Computed values

Pb2SSe (110) surface (P4/mmm), 9.0 Å film / MS2 / electron affinity 3.6 eV